{"formula": "Sn3CoLa", "sg": "I4mm", "xc": "DFT (r2SCAN)", "wavelength of the dip in reflectivity [nm]": 470, "minimum reflectance of the dip [%]": 49}
{"formula": "SnIn2Pt2RhY3", "sg": "Amm2", "xc": "DFT (r2SCAN)", "wavelength of the dip in reflectivity [nm]": 740, "minimum reflectance of the dip [%]": 42}
{"formula": "PtY4Se3", "sg": "I4/mmm", "xc": "DFT (r2SCAN)", "wavelength of the dip in reflectivity [nm]": 490, "minimum reflectance of the dip [%]": 24}
{"formula": "Ir2La4Te", "sg": "R-3m", "xc": "r2SCAN+rVV10", "wavelength of the dip in reflectivity [nm]": 550, "minimum reflectance of the dip [%]": 30}
{"formula": "Sc4MgRh5", "sg": "P4/mmm", "xc": "DFT (r2SCAN)", "wavelength of the dip in reflectivity [nm]": 400, "minimum reflectance of the dip [%]": 30}
{"formula": "La2NiAl6Si4", "sg": "R-3m", "xc": "DFT (r2SCAN)", "wavelength of the dip in reflectivity [nm]": 560, "minimum reflectance of the dip [%]": 45}
{"formula": "VPdS2", "sg": "R3m", "xc": "DFT (r2SCAN)", "wavelength of the dip in reflectivity [nm]": 510, "minimum reflectance of the dip [%]": 41}
{"formula": "Cu4NiSc5", "sg": "P4/mmm", "xc": "DFT (r2SCAN)", "wavelength of the dip in reflectivity [nm]": 460, "minimum reflectance of the dip [%]": 30}
{"formula": "Sc3PdCu2In3", "sg": "P-62m", "xc": "DFT (r2SCAN)", "wavelength of the dip in reflectivity [nm]": 400, "minimum reflectance of the dip [%]": 40}
{"formula": "InPdNiMg", "sg": "F-43m", "xc": "DFT (r2SCAN)", "wavelength of the dip in reflectivity [nm]": 420, "minimum reflectance of the dip [%]": 39}
{"formula": "BeMo4B3", "sg": "Pmm2", "xc": "DFT (r2SCAN)", "wavelength of the dip in reflectivity [nm]": 400, "minimum reflectance of the dip [%]": 44}
{"formula": "ZnPt5Sc4", "sg": "P4/mmm", "xc": "DFT (r2SCAN)", "wavelength of the dip in reflectivity [nm]": 420, "minimum reflectance of the dip [%]": 26}